formula & case & theory & remark & result \\
\hline
substrate-free Hf$_{0.5}$Zr$_{0.5}$O$_{2}$ film 6 cation layers thick, cut parallel to the (101) plane of the tetragonal P42/nmc crystal & indices on the 3.6×3.6×5.2 Å cell, Hf/Zr in alternate planes, no passivation, 2 Ga_Hf and 1 V_O per 45 Å² supercell, dopants in the top cation layer & PBEsol on r²SCAN+rVV10 geometries & not checked against measurements; the doped film is only metastable & dopant solution energy per Ga atom, β-Ga$_{2}$O$_{3}$ consumed and monoclinic HfO$_{2}$ released 0.192 eV per Ga; ΔE$_{vac}$(doped) − ΔE$_{vac}$(undoped) with ΔE$_{vac}$ taken as dopant-side face minus far face 0.02 eV \\
substrate-free ZrO$_{2}$ film 6 cation layers thick, cut parallel to the (101) plane of the tetragonal P42/nmc crystal & indexed to lattice parameters 3.6, 3.6 and 5.2 Å, clean slab, each 45 Å² surface cell containing 1 O vacancy and 2 Ga on second-cation-layer Zr sites & PBEsol on r²SCAN+rVV10 geometries & not checked against measurements & dopant solution energy per Ga atom, β-Ga$_{2}$O$_{3}$ consumed and monoclinic ZrO$_{2}$ released 0.503 eV per Ga; ΔE$_{vac}$(doped) − ΔE$_{vac}$(undoped) with ΔE$_{vac}$ taken as dopant-side face minus far face -0.20 eV \\